crystal	case	functional	remark	result
hydroxylated m-ZrO2(-111) with 4.5 bridging OH/nm²	H2O adsorbed on a full inhibitor layer of aniline (bound by aniline + OH* → C6H6N* + H2O; 2.3 per nm²), 1.33 nm² supercell	transition-state theory on r2SCAN+rVV10	this method missed its lab check on layers' densities and losses	Arrhenius activation energy of molecular desorption (250 °C) 0.88 eV; log10 of the prefactor of molecular desorption in s⁻¹ (250 °C) 16.2; log10 of the rate constant of molecular desorption in s⁻¹ (150 °C) 5.8; log10 of the rate constant of molecular desorption in s⁻¹ (250 °C) 7.8; log10 of the rate constant of molecular desorption in s⁻¹ (350 °C) 9.1; log10 of the rate constant of molecular desorption in s⁻¹ (450 °C) 10.1
amorphous Al2O3 with 7.2 OH per nm²	tricarbonyl(cycloheptatriene)molybdenum adsorbed on a full inhibitor layer of bis(dimethylamino)dimethylsilane (bound by SiMe2(NMe2)2 + H* → SiC4H12N* + C2H7N; 1.8 per nm²), 1.11 nm² cell	transition-state theory on r2SCAN+rVV10	not checked against measurements; one patch of a glass that a learned potential made; the slab has a lower form; with estimated vibrations	Arrhenius activation energy of molecular desorption (250 °C) 0.56 eV; log10 of the prefactor of molecular desorption in s⁻¹ (250 °C) 17.9; log10 of the rate constant of molecular desorption in s⁻¹ (150 °C) 11.2; log10 of the rate constant of molecular desorption in s⁻¹ (250 °C) 12.5
bare (110) face of tungsten	tetrakis(dimethylamido)hafnium adsorbed on a full inhibitor layer of (dimethylamino)trimethylsilane (bound by SiMe3(NMe2) → SiC5H14N* + ½ H2; 2.0 per nm²), less one molecule per cell,, 1.48 nm² supercell	transition-state theory on r2SCAN+rVV10	not checked against measurements; with estimated vibrations	Arrhenius activation energy of molecular desorption (250 °C) 2.43 eV; log10 of the prefactor of molecular desorption in s⁻¹ (250 °C) 23.7; log10 of the rate constant of molecular desorption in s⁻¹ (150 °C) -5.3; log10 of the rate constant of molecular desorption in s⁻¹ (250 °C) 0.3; log10 of the rate constant of molecular desorption in s⁻¹ (350 °C) 4.0
amorphous SiO2 surface bearing 4.1 OH groups per nm²	tetrakis(ethylmethylamido)hafnium adsorbed on a full inhibitor layer of butylphosphonic acid (bound by BuPO3H2 + OH* → PC4H10O3* + H2O; 3.4 per nm²), 1.45 nm² supercell	transition-state theory on r2SCAN+rVV10	not checked against measurements; one patch of a glass that a learned potential made; the slab has a lower form; with estimated vibrations	Arrhenius activation energy of molecular desorption (250 °C) 0.85 eV; log10 of the prefactor of molecular desorption in s⁻¹ (250 °C) 20.4; log10 of the rate constant of molecular desorption in s⁻¹ (150 °C) 10.3; log10 of the rate constant of molecular desorption in s⁻¹ (250 °C) 12.2
bare (110) face of molybdenum	MoCl5 adsorbed on a full inhibitor layer of hexanethiol (bound by HexSH → C6H13* + S* + ½ H2; 2.6 per nm²), 1.54 nm² supercell	transition-state theory on optB88-vdW//r2SCAN+rVV10	not checked against measurements; the adsorbed precursor is ionized, so this holds only at about one per cell; with estimated vibrations	Arrhenius activation energy of molecular desorption (400 °C) 1.75 eV; log10 of the rate constant of molecular desorption in s⁻¹ (250 °C) -0.1; log10 of the rate constant of molecular desorption in s⁻¹ (400 °C) 3.7; log10 of the rate constant of molecular desorption in s⁻¹ (550 °C) 6.1
amorphous HfO2 with 6.7 OH per nm²	methoxo(methyl)bis(methylcyclopentadienyl)hafnium adsorbed on a full inhibitor layer of acetic acid (bound by AcOH + OH* → C2H3O2* + H2O; 6.7 per nm²), 1.19 nm² cell	transition-state theory on HSE06-D3(BJ)//r2SCAN+rVV10	not checked against measurements; one patch of a glass that a learned potential made; with estimated vibrations	Arrhenius activation energy of molecular desorption (250 °C) 0.82 eV; log10 of the rate constant of molecular desorption in s⁻¹ (150 °C) 9.0; log10 of the rate constant of molecular desorption in s⁻¹ (250 °C) 10.9; log10 of the rate constant of molecular desorption in s⁻¹ (350 °C) 12.1
bare Ru(0001)	trimethylaluminium adsorbed on a full inhibitor layer of acetic acid (bound by AcOH → C2H3O2* + ½ H2; 7.6 per nm²), less one molecule per cell,, 1.57 nm² cell	transition-state theory on rev-vdW-DF2//r2SCAN+rVV10	not checked against measurements; the inhibitors move aside, over an unknown barrier; with estimated vibrations	Arrhenius activation energy of molecular desorption (250 °C) 0.57 eV; log10 of the rate constant of molecular desorption in s⁻¹ (150 °C) 11.7; log10 of the rate constant of molecular desorption in s⁻¹ (250 °C) 13.0
amorphous MoO3 with 4.1 OH per nm² (a model of molybdenum's native oxide)	H2O adsorbed on a full inhibitor layer of aniline (bound by aniline + OH* → C6H6N* + H2O; 2.7 per nm²), 1.46 nm² cell	transition-state theory on r2SCAN+rVV10	this method missed its lab check on layers' densities and losses; one patch of a glass that a learned potential made	Arrhenius activation energy of molecular desorption (250 °C) 0.52 eV; log10 of the prefactor of molecular desorption in s⁻¹ (250 °C) 16.4; log10 of the rate constant of molecular desorption in s⁻¹ (150 °C) 10.2; log10 of the rate constant of molecular desorption in s⁻¹ (250 °C) 11.4; log10 of the rate constant of molecular desorption in s⁻¹ (350 °C) 12.2; log10 of the rate constant of molecular desorption in s⁻¹ (450 °C) 12.7
non-crystalline Si3N4 with 4.3 surface NH2 and 4.3 surface NH per square nanometer	(cyclopentadienyl)tris(dimethylamido)hafnium adsorbed on a full inhibitor layer of butylamine (bound by BuNH2 → C4H11N*; 1.7 per nm²), 1.16 nm² supercell	transition-state theory on optB88-vdW//r2SCAN+rVV10	not checked against measurements; one patch of a glass that a learned potential made; the slab has a lower form; with estimated vibrations	Arrhenius activation energy of molecular desorption (250 °C) 1.23 eV; log10 of the rate constant of molecular desorption in s⁻¹ (150 °C) 4.4; log10 of the rate constant of molecular desorption in s⁻¹ (250 °C) 7.2; log10 of the rate constant of molecular desorption in s⁻¹ (350 °C) 9.1
bare (100)-oriented Si surface reconstructed into a p(2×2) pattern of tilted dimers	Ge2H6 adsorbed, 1.18 nm² supercell	transition-state theory on rev-vdW-DF2//r2SCAN+rVV10	this method missed its lab check on desorption	Arrhenius activation energy of molecular desorption (250 °C) 0.59 eV; log10 of the rate constant of molecular desorption in s⁻¹ (150 °C) 9.1; log10 of the rate constant of molecular desorption in s⁻¹ (250 °C) 10.4; log10 of the rate constant of molecular desorption in s⁻¹ (350 °C) 11.3; log10 of the rate constant of molecular desorption in s⁻¹ (450 °C) 11.9
pristine (100) surface of TiN	RuO4 adsorbed on a full inhibitor layer of thiophene (bound by thiophene → C4H3S* + ½ H2; 3.9 per nm²), 1.78 nm² supercell	transition-state theory on optB88-vdW//r2SCAN+rVV10	not checked against measurements; its electronic state is in doubt; with estimated vibrations	Arrhenius activation energy of molecular desorption (250 °C) 3.58 eV; log10 of the rate constant of molecular desorption in s⁻¹ (150 °C) -24.9; log10 of the rate constant of molecular desorption in s⁻¹ (250 °C) -16.7; log10 of the rate constant of molecular desorption in s⁻¹ (350 °C) -11.2
bare TiSi2 (C54) (001)	MoCl5 adsorbed on a full inhibitor layer of pyridine (bound by pyridine → C5H4N* + H*; 3.8 per nm²), 1.57 nm² supercell	transition-state theory on rev-vdW-DF2//r2SCAN+rVV10	not checked against measurements; the slab has a lower form; with estimated vibrations	Arrhenius activation energy of molecular desorption (400 °C) 2.15 eV; log10 of the rate constant of molecular desorption in s⁻¹ (250 °C) -1.4; log10 of the rate constant of molecular desorption in s⁻¹ (400 °C) 3.3; log10 of the rate constant of molecular desorption in s⁻¹ (550 °C) 6.2
amorphous WO3 with 4.1 OH/nm² (model of the native oxide on W)	tricarbonyl(trimethylenemethane)ruthenium adsorbed on a full inhibitor layer of trimethoxy(propyl)silane (bound by Si(nPr)(OMe)3 + H* → SiC5H13O2* + CH4O; 2.0 per nm²), less one molecule per cell,, 1.46 nm² supercell	transition-state theory on HSE06-D3(BJ)//r2SCAN+rVV10	not checked against measurements; one patch of a glass that a learned potential made; with estimated vibrations	Arrhenius activation energy of molecular desorption (250 °C) 0.76 eV; log10 of the rate constant of molecular desorption in s⁻¹ (150 °C) 8.4; log10 of the rate constant of molecular desorption in s⁻¹ (250 °C) 10.2; log10 of the rate constant of molecular desorption in s⁻¹ (350 °C) 11.4
bare (111) face of copper	bis(ethylcyclopentadienyl)ruthenium adsorbed on a full inhibitor layer of iodoethane (bound by EtI → C2H5* + I*; 2.7 per nm²), less one molecule per cell,, 1.48 nm² supercell	transition-state theory on rev-vdW-DF2//r2SCAN+rVV10	not checked against measurements; with estimated vibrations	Arrhenius activation energy of molecular desorption (250 °C) 0.82 eV; log10 of the rate constant of molecular desorption in s⁻¹ (150 °C) 8.5; log10 of the rate constant of molecular desorption in s⁻¹ (250 °C) 10.4; log10 of the rate constant of molecular desorption in s⁻¹ (350 °C) 11.6
amorphous TiO2 surface bearing 4.1 OH groups per nm²	tetrakis(dimethylamido)hafnium adsorbed on a full inhibitor layer of pyridine (bound by pyridine + H* → C5H6N*; 1.4 per nm²), less one molecule per cell,, 1.46 nm² supercell	transition-state theory on r2SCAN+rVV10	not checked against measurements; one patch of a glass that a learned potential made; with estimated vibrations	Arrhenius activation energy of molecular desorption (250 °C) 2.23 eV; log10 of the prefactor of molecular desorption in s⁻¹ (250 °C) 23.0; log10 of the rate constant of molecular desorption in s⁻¹ (150 °C) -3.6; log10 of the rate constant of molecular desorption in s⁻¹ (250 °C) 1.5; log10 of the rate constant of molecular desorption in s⁻¹ (350 °C) 4.9
wz-CoO(0001) with 5.7 bridging OH nm⁻², as a model of the native oxide on cobalt	MoOF4 adsorbed, 1.40 nm² supercell	transition-state theory on optB88-vdW//r2SCAN+rVV10	not checked against measurements; includes a rearrangement of the surface; this method nearly closes the oxide's gap	Arrhenius activation energy of molecular desorption (250 °C) 2.64 eV; log10 of the rate constant of molecular desorption in s⁻¹ (150 °C) -13.8; log10 of the rate constant of molecular desorption in s⁻¹ (250 °C) -7.8; log10 of the rate constant of molecular desorption in s⁻¹ (350 °C) -3.8; log10 of the rate constant of molecular desorption in s⁻¹ (450 °C) -0.8
AlN(0001), with NH2 on three in four of the top Al atoms and NH3 on the rest	acetic acid adsorbed, 1.00 nm² cell	transition-state theory on HSE06-D3(BJ)//r2SCAN+rVV10	not checked against measurements; the polar slab has an unscreened field	Arrhenius activation energy of molecular desorption (250 °C) 0.51 eV; log10 of the rate constant of molecular desorption in s⁻¹ (150 °C) 10.5; log10 of the rate constant of molecular desorption in s⁻¹ (250 °C) 11.7; log10 of the rate constant of molecular desorption in s⁻¹ (350 °C) 12.4; log10 of the rate constant of molecular desorption in s⁻¹ (450 °C) 13.0